Simulation summary

Na₃Ba₃As₂Bi, thin film exposing the (10-10) face, about 7 Å thick (on the ordered crystal's own axes), with Sr for the outermost Ba by DFT (LDA) -> CBM depth below vacuum 2.8 eV
GaYI₄ [C2/m], two-dimensional (2D) nanosheet, 3 layers by r²SCAN+rVV10 (remark: doubtful: the result may have an error that comes from the set-up or the analysis) -> electron band mass 0.69 m₀
ZnRuSrP [P4/nmm] by PET-OMat-S (machine-learned potential) -> bulk modulus 48 GPa
Zn₂Fr₂Te₃(010) surface [C2/m], 4.5 Å film by DFT-HSE06 -> nearest-neighbor distance averaged over all atoms 2.933 angstrom, slab thickness d between the centres of the outermost atoms 3.482 angstrom, minimum nearest-neighbour distance 2.581 angstrom